* CTiV (space group I-4m2, no. 119), (100)-oriented surface, 8.2 Å thick layer: HSE06 WF 3.69 eV
* Al3Ca3Ge2Zn (space group P-62m, no. 189), (10-10)-oriented surface, 18.1 Å thick layer: r²SCAN+SOC WF 2.86 eV
* AsCoNi (space group Pnma, no. 62), (010)-oriented surface, 7.0 Å thick layer: LDA WF 4.67 eV
* Ag7In3 (space group C2/m), (100) surface, 21.9 Å film: PBEsol WF 4.20 eV
* Al2CeGe2 (space group P-3m1, no. 164), (10-11)-oriented surface, 9.7 Å thick layer: r²SCAN (remark: doubtful) WF 3.64 eV
* GeHfTi (space group P-62m, no. 189), (10-10)-oriented surface, 6.1 Å thick layer: HSE06 WF 4.04 eV
* AlFe2Si (space group P4/mmm, no. 123), (110)-oriented surface, 15.7 Å thick layer: optB86b-vdW WF 4.97 eV
* Heusler Cu2InMn, (110)-oriented surface, 8.6 Å thick layer: AM05 WF 4.16 eV
* Ga3Ge2La3Mn (space group P-62m, no. 189), (10-10)-oriented surface, 6.2 Å thick layer: HSE06 (remark: not the ground state; doubtful) WF 2.82 eV
* Pt2W (space group Cmcm, no. 63), (001)-oriented surface, 9.0 Å thick layer: HSE06 WF 5.46 eV
* CuPd2Zr, thin film exposing the (100) face, ~8 Å slab cut parallel to the {110} planes of the tetragonal parent structure: PBEsol WF 4.27 eV
* Al3La3RhSn2 (space group P-62m, no. 189), (10-10)-oriented surface, 19.3 Å thick layer: rev-vdW-DF2 WF 3.16 eV
* Ni2Si, thin film exposing the (100) face, ~8 Å thick, outermost Ni replaced by Pt: LDA WF 5.31 eV
* CSi6Sn3 (space group Imm2, no. 44), (010)-oriented surface, 5.9 Å thick layer: r²SCAN (remark: doubtful) WF 4.71 eV
* YNbAsO (space group P4/nmm), (100) surface, 3.9 Å film: r²SCAN WF 4.30 eV
* Ge4Mo3Zr2 (space group P21/c, no. 14), (100)-oriented surface, 12.8 Å thick layer: r²SCAN WF 4.49 eV
* CrSi2 (space group Fddd, no. 70), (001)-oriented surface, 10.5 Å thick layer: PBEsol WF 4.57 eV; vs measured: CrSi2 (C40, P6222): work function 3.9 eV
* Ag3Au2, thin film exposing the (0001) face, approx. thickness: 12 Å, orientation: {111} (parent cubic basis), substitution: Pd for outermost Ag: TASK WF 4.72 eV
* Ru6Sc5Zr (space group Immm, no. 71), (001)-oriented surface, 20.2 Å thick layer: r²SCAN WF 4.05 eV
* Ni3Si4 (space group C2/m), (010) surface, 7.2 Å film: AM05 WF 4.82 eV
* Al8Mo2W (space group C2/m, no. 12), (100)-oriented surface, 9.0 Å thick layer: r²SCAN+SOC WF 4.10 eV
* Mg2Pd (space group I4/mcm, no. 140), (101)-oriented surface, 10.5 Å thick layer: r²SCAN+SOC WF 3.84 eV
* alpha-CNb2 (space group Pnma, no. 62), (010)-oriented surface, 6.1 Å thick layer: r²SCAN+SOC WF 3.40 eV
* LaAgGa2Al (space group I-4m2), (100) surface, 8.5 Å film: SG4 WF 3.64 eV